Calculated properties

Calculations on the reaction CH3O3S* + H2O → MeSO3H + OH* at a full inhibitor layer of methanesulfonic acid (bound by MeSO3H + OH* → CH3SO3* + H2O; 3.4 per nm²) on amorphous SiO2 with 4.1 OH per nm² (1.45 nm² cell) with HSE06-D3(BJ)//r2SCAN+rVV10 (remark: r2SCAN+rVV10 missed its lab check on layers' densities and losses; one patch of a glass that a learned potential made; the slab has a lower form) yield an E$_{TS}$ − E$_{IS}$, with the adsorbed state as initial state (IS) of 1.05 eV, an apparent barrier (transition state vs. separated reactants) of 0.47 eV, an adsorbed-product state energy with respect to the isolated reactants of -0.18 eV, an overall reaction energy, separated reactants to separated products of 0.57 eV, a ΔE$_{rxn}$ (separated reactants → separated products, surface annealed) of 0.30 eV and a product desorption energy of 0.74 eV.

Calculations on the reaction Ru(chd)(CO)3 → Ru(CO)3* + chd* (Ru(chd)(CO)3 = tricarbonyl(1,3-cyclohexadiene)ruthenium) on bare Cu(111) (0.88 nm² cell) with RPBE//r2SCAN+rVV10 (remark: r2SCAN+rVV10 missed its lab check on barriers; a lower path may exist; a lower, reacted state exists; crowded by its periodic images) yield an E$_{TS}$ − E$_{IS}$, with the adsorbed state as initial state (IS) of 0.06 eV.

With HSE06-D3(BJ)//r2SCAN+rVV10, we obtain for the reaction BH2* → BH* + H* (decomposition of an adsorbed fragment; the group's H moves to a surface Si atom that is three or more bonds from its site, and its B atom bonds to a surface Si atom that is two bonds from its site) at the two atoms of one dimer (Si-BH2 and Si-H) on otherwise clean Si(001)-2×1 with its in-plane lattice constant strained by −1.5% (2.29 nm² surface cell) (remark: r2SCAN+rVV10 missed its lab check on barriers; a lower path may exist; a state with two lone dangling bonds may have a lower, spin-polarized form; the surface rearranged as it relaxed) an activation barrier relative to the start of the reaction pathway of 2.04 eV and a barrier for the reverse reaction of 2.42 eV.

Calculations on the reaction GeH4(g) + H* → GeH3* + H2(g) (exchange with a surface group; the molecule's Ge atom gives one of its own H atoms to the leaving group, and takes the surface's) at a surface Ge atom on H-covered Ge(110) (1.36 nm² cell) with ωB97M-V//r2SCAN+rVV10 with a CCSD(T) cluster correction (remark: not checked against measurements; the saddle covers only part of the step) yield a surface reaction barrier from the adsorbed reactant, E$_{act}$ of 2.21 eV, an apparent activation energy (TS relative to the separated reactants) of 2.04 eV, a reverse activation barrier measured from the adsorbed final state of 2.47 eV and an overall energy barrier including desorption (largest rise from any state to a later one) of 2.21 eV.

Calculations on the etch step CH3Cl(g) → CH3 (on 1 O) + Cl (on 1 Al) (CH3Cl breaking its C-Cl bond) on bare (0001) face of alpha-phase Al$_{2}$O$_{3}$ (1.37 nm² surface cell) with RPBE//r2SCAN+rVV10 (remark: not checked against measurements) yield a forward activation barrier starting from the adsorbed reactant of 1.26 eV, an energy of the transition state relative to the isolated reactants of 0.91 eV and a reverse activation barrier, E$_{a}$,rev of 1.94 eV.

With HSE06-D3(BJ)//r2SCAN+rVV10, we obtain for the reaction H* + H* → H2(g) (recombinative desorption) at two bonded surface atoms (Ga-H and N-H) on otherwise adsorbate-free Al$_{0.5}$Ga$_{0.5}$N(10$\bar{1}$0) surface (1.27 nm² surface cell) (remark: r2SCAN+rVV10 missed its lab check on barriers; one random arrangement of the alloy) a ΔE‡ of 2.49 eV and a reverse activation barrier measured from the adsorbed final state of 0.69 eV.

With rev-vdW-DF2//r2SCAN+rVV10, we obtain for the reaction Te (adatom) + Ge (top layer) → Te (top layer) + Ge (adatom) (an adatom's exchange into the top layer) on clean germanium-terminated silicon (001) surface, 2×1 (2.36 nm² surface cell) (remark: not checked against measurements; its electronic state is in doubt) a ΔE‡ of 0.74 eV, a barrier for the reverse reaction of 1.22 eV and an overall barrier height, largest energy difference between any state and a later, higher one of 0.74 eV.

With ωB97M-V//r2SCAN+rVV10, we obtain for the etch step (*N)2(*NH)SiF + HF(g) → (*N)(*NH)SiF2 + *NH (HF breaking the Si-N back bond (to *N), with a neighbouring group of the surface as the proton's relay) on β-Si3N4(0001) with 6.0 NH2 and 6.0 NH per nm² (1.50 nm² cell) (remark: r2SCAN+rVV10 missed its lab check on barriers) a forward activation barrier starting from the adsorbed reactant of 2.27 eV, an energy of the transition state relative to the isolated reactants of 1.61 eV and a reverse activation barrier, E$_{a}$,rev of 1.52 eV.

With RPBE//r2SCAN+rVV10, we obtain for the etch step CH3Cl(g) → CH3 (on 1 O) + Cl (on 1 Hf) (CH3Cl breaking its C-Cl bond) on bare amorphous HfO$_{2}$ surface (1.19 nm² surface cell) (remark: not checked against measurements; one patch of a glass that a learned potential made) a forward activation barrier starting from the adsorbed reactant of 1.54 eV, an energy of the transition state relative to the isolated reactants of 1.23 eV and a reverse activation barrier, E$_{a}$,rev of 1.86 eV.

With rev-vdW-DF2//r2SCAN+rVV10, we obtain for the etch step (*NH)2(*O)SiF + HF(g) + H2O(g) → (*NH)2SiF2 + *OH + H2O(g) (HF breaking the Si-O back bond, with H2O as the proton's relay) on amorphous Si$_{2}$N$_{2}$O terminated with 1.7 NH$_{2}$, 3.4 OH and 3.4 NH groups per nm² (starting coordination of the Si site: 1 F at 1.59 Å + 1 O at 1.64 Å + 2 N at 1.69, 1.71 Å, scissile bond 1.64 Å, A$_{cell}$ = 1.18 nm²) (remark: r2SCAN+rVV10 missed its lab check on barriers; a lower path may exist; its edge-sharing tetrahedra may be unusually reactive; one patch of a glass that a learned potential made; one site of one small amorphous model; the surface is metastable, as it has a lower form) an E(TS) − E(adsorbed reactants) of 1.83 eV, an E(TS) − E(separated reactants) of 0.67 eV and an E(TS) − E(adsorbed products) of 1.92 eV.

With HSE06-D3(BJ)//r2SCAN+rVV10, we obtain for the reaction O-H* + MoO2Cl2 → O-MoO2Cl* + HCl (first ligand exchange) on hydroxylated rutile-SnO$_{2}$(110) carrying 4.7 terminal OH nm⁻² and 4.7 bridging OH nm⁻² (1.29 nm² surface cell) (remark: r2SCAN+rVV10 missed its lab check on barriers; sensitive to the slab's thickness) a surface reaction barrier from the adsorbed reactant, E$_{act}$ of 0.85 eV, an apparent activation energy (TS relative to the separated reactants) of -0.29 eV, a reverse activation barrier measured from the adsorbed final state of 0.19 eV and an overall energy barrier including desorption (largest rise from any state to a later one) of 0.85 eV.

Calculations on the etch step *AlF + *N + HF(g) + HF(g) → *AlF-F + *N-H + HF(g) (HF splitting its H-F bond over AlF and N, with a second HF as the proton's relay) on F/H-terminated AlN(10$\bar{1}$0) (one F per surface Al, one H per surface N) (0.93 nm² surface cell) with rev-vdW-DF2//r2SCAN+rVV10 (remark: not checked against measurements; a higher saddle may lie on the way; the saddle covers only a later part of the step) yield an E(TS) − E(adsorbed reactants) of 1.60 eV and an E(TS) − E(separated reactants) of 0.66 eV.

Calculations on the reaction Si-CH3 + H2O → Si-OH + CH4 of one molecule with one Si-CH3 bond in organosilicate glass (SiCOH) with CH3/Si = 1 (Si$_{22}$C$_{22}$O$_{33}$H$_{66}$ model) (at the bond with the lowest TS energy found) with r2SCAN+rVV10 (remark: barely checked against measurements; the glass is a bond-switching model; probably about 0.2 eV too low, to judge by coupled cluster on molecules) yield an activation energy relative to the molecule's lowest-energy state next to the bond of 1.92 eV.

Calculations on the etch step (*Ge)2(*SiBr)GeBr → (*Ge)2GeBr2 + *Si (Br moving from its neighbour; once the site has reacted with 1 Br2) on bare Si0.5Ge0.5(100), with buckled dimers (p(2×2)) (1.22 nm² surface cell) with HSE06-D3(BJ)//r2SCAN+rVV10 (remark: r2SCAN+rVV10 missed its lab check on barriers; a higher saddle may lie on the way; one random arrangement of the alloy; other bonds change too; the saddle covers only a later part of the step) yield a kinetic barrier of 0.58 eV.

With r2SCAN+rVV10, we obtain for the reaction HexSH → C6H13S* + H* (by S-H scission; HexSH = hexanethiol) on clean Ru(0001) surface (1.01 nm² supercell) (remark: this method missed its lab check on barriers; a lower path may exist) an E$_{TS}$ − E$_{IS}$, with the adsorbed state as initial state (IS) of 0.16 eV and an apparent barrier (transition state vs. separated reactants) of -2.17 eV.

With r2SCAN+rVV10, we obtain for the ligand transfer F* + TiCl4 → Cl* + TiFCl3, which hands Cl to a top Zn atom (originally bonded to 4 F and 1 O) on fluorinated w-ZnO(10$\bar{1}$0) (11.9 F/nm²) (1.34 nm² surface cell) (remark: this method missed its lab check on barriers; a higher saddle may lie on the way; a ligand has nearly transferred in the adsorbed state; a lower path may exist; the barrier may be largely the molecule's release from another site; the saddle covers only part of the step; the surface is metastable, as it has a lower form) a forward activation barrier starting from the adsorbed reactant of 0.96 eV.